Computed values

At the LDA level, wurtzite cadmium monosulfide shows a lowest q = 0 optical phonon frequency ν_opt (minus sign if imaginary) of 40.91 cm-1.